[DFT-LDA] Cs3ReO4 (I-42m), Rb substituting for Cs (site 1 of 2), 1 in 12 (remark: doubtful: it includes the strain energy of another functional's geometry): energy of substitution = 0.15 eV
[DFT (PBEsol)] tetragonal Sr8Sb5Te (I-4), Ba on the Sr site (BaSr) (site 1 of 2), sublattice concentration 1/16: energy of substitution = 0.03 eV
[DFT (PBEsol)] monoclinic Ti-Au compound TiAu4 (C2/m), Bi on the Ti site (BiTi), sublattice concentration 1/6: energy of substitution = 2.34 eV
[r2SCAN meta-GGA] trigonal CBTS (BaCu2SnS4) (P3_121), As on the S site (AsS) (site 1 of 2), sublattice concentration 1/12: energy of substitution = 1.84 eV
[DFT-LDA] cubic Mg-Ag-Cu-In compound MgAgCuIn (F-43m), Ga on the In site (GaIn), sublattice concentration 1/8 (remark: doubtful: it includes the strain energy of another functional's geometry): energy of substitution = -0.10 eV
[DFT-LDA] 1T-tin disulfide, Se on the Sn site (SeSn), sublattice concentration 1/9 (remark: doubtful: it includes the strain energy of another functional's geometry): energy of substitution = 1.98 eV
[DFT (PBEsol)] In2AlTe4 (I-42m), Ge substituting for In, 1 in 8: energy of substitution = 0.59 eV
[HSE06 hybrid DFT] MgRu2Ge2 (I4/mmm), Li substituting for Mg, 1 in 5 (remark: doubtful: it includes the strain energy of another functional's geometry): energy of substitution = 0.57 eV
[HSE06 hybrid DFT] tetragonal hafnium silicide (Hf3Si2) (P4/mbm), Co on the Si site (CoSi), sublattice concentration 1/12: energy of substitution = 2.69 eV
[MACE-MPA-0+D3(BJ) (machine-learned potential)] tetragonal vanadium nitride (VN) (I4_1md), Ni on the vanadium site (Ni(V)), sublattice concentration 1/18: energy of substitution = 2.47 eV
[rVV10] Ga8Te3Se4S (P1), As substituting for Te (site 1 of 3), 1 in 6 (remark: doubtful): energy of substitution = 0.59 eV
[HSE06 hybrid DFT] U2N2Te (I4/mmm), O substituting for N, 1 in 10 (remark: doubtful: it includes the strain energy of another functional's geometry): energy of substitution = -2.52 eV
[PET-OMAD-S (machine-learned potential)] tetragonal Ta-Pd compound TaPd (P4/nmm), Na on the Ta site (NaTa), sublattice concentration 1/16: energy of substitution = 2.47 eV
[MACE-MPA-0 (machine-learned potential)] orthorhombic Mg-Y-Pt compound Mg5YPt (Cmcm), Zn on the Pt site (ZnPt), sublattice concentration 1/6: energy of substitution = 2.09 eV
[DFT (PBEsol)] trigonal titanium tungsten phosphide (TiWP2) (P-3m1), Mo on the W site (MoW), sublattice concentration 1/9: energy of substitution = -0.41 eV
[TM] monoclinic titanium selenide (Ti5Se8) (C2/m), Br on the Se site (BrSe) (site 3 of 3), sublattice concentration 1/16 (remark: doubtful: it includes the strain energy of another functional's geometry): energy of substitution = 0.21 eV
[OFR2] tetragonal Mg-La-Sn compound MgLa2Sn9 (P4/mmm), Pb on the Sn site (PbSn) (site 3 of 4), sublattice concentration 1/18 (remark: doubtful: it includes the strain energy of another functional's geometry): energy of substitution = 0.11 eV
[MACE-MPA-0 (machine-learned potential)] InGa3P3As (R3m), Se substituting for As, 1 in 4: energy of substitution = -0.49 eV
[DFT-LDA] tetragonal strontium iridium cobalt silicide (SrIrCoSi2) (I-4m2), Mn on the Co site (MnCo), sublattice concentration 1/5 (remark: doubtful: it includes the strain energy of another functional's geometry): energy of substitution = 0.82 eV
[HSE06 hybrid DFT] orthorhombic nickel diphosphide (NiP2) (Pnnm), Pt on the Ni site (PtNi), sublattice concentration 1/8: energy of substitution = -0.83 eV
[HSE06 hybrid DFT] HfZr3MoC5 (R3m), O substituting for C (site 3 of 5), 1 in 15: energy of substitution = -4.34 eV
[DFT-LDA] TiV3O8 (P1), Al substituting for V (site 1 of 3), 1 in 9 (remark: doubtful: it includes the strain energy of another functional's geometry): energy of substitution = -1.32 eV
[DFT-LDA] monoclinic CaY2Au2CuIn3 (Cm), Pd on the Au site (PdAu), sublattice concentration 1/6 (remark: doubtful: it includes the strain energy of another functional's geometry): energy of substitution = 0.02 eV
[MACE-MPA-0 (machine-learned potential)] Sc5S7 (C2/m), O substituting for S (site 4 of 4), 1 in 21: energy of substitution = -1.69 eV
[PET-OMat-S (machine-learned potential)] monoclinic calcium silver germanide (Ca3Ag2Ge4) (C2/m), Sb on the Ge site (SbGe) (3-fold site), sublattice concentration 1/12: energy of substitution = -0.09 eV
[optB86b-vdW] orthorhombic silver bismuth selenide (Ag3BiSe4) (Pmn2_1), As on the Se site (AsSe) (site 1 of 3), sublattice concentration 1/16 (remark: doubtful: it includes the strain energy of another functional's geometry): energy of substitution = 0.69 eV
[DFT (PBEsol)] cubic nickel thallium osmium oxide (NiTl2OsO6) (Fm-3m), Cr on the Ni site (CrNi), sublattice concentration 1/4 (remark: not the ground state; doubtful): energy of substitution = -3.13 eV
[r2SCAN meta-GGA] clinopyroxene magnesium metagermanate (C2/c), Zn on the Mg site (ZnMg) (site 1 of 2), sublattice concentration 1/8: energy of substitution = 3.09 eV
[PBEsol+D3(BJ)] triclinic bismuth nitride (BiN9) (P-1), C on the N site (CN) (site 1 of 9), sublattice concentration 1/36 (remark: doubtful: it includes the strain energy of another functional's geometry): energy of substitution = 2.74 eV
[DFT (PBEsol)] monoclinic pentatungsten trisilicide (W5Si3) (C2/c), Bi on the W site (BiW) (15-fold site), sublattice concentration 1/20: energy of substitution = 4.36 eV
[MACE-MPA-0+D3(BJ) (machine-learned potential)] monoclinic Mg3Zn5S5Se3 (Pm), In on the Zn site (InZn) (site 4 of 5), sublattice concentration 1/10: energy of substitution = 0.52 eV
[DFT (PBEsol)] MnRhP (P-62m), Cl substituting for P (next to 3 Mn and 6 Rh), 1 in 9: energy of substitution = 3.77 eV